Computed values

| compound | space group | method | result |
|---|---|---|---|
| Cs8AsPI2 | C2/m | DFT-r2SCAN | D_calc 3.397 g/cm³; mean nearest-neighbor separation 3.601 Å; lattice constant a 20.39 Å; b lattice parameter 6.327 Å; cell parameter along the c axis 10.96 Å; cell angle beta (conventional cell) 100.3 ° |
| Mg6PtIn2 | P-62m | DFT-r2SCAN | D_calc 4.977 g/cm³; mean nearest-neighbor separation 2.822 Å; lattice constant a 7.993 Å; cell parameter along the c axis 3.441 Å; ⟨d⟩ from the Pt site to its 11 NNs 2.867 Å |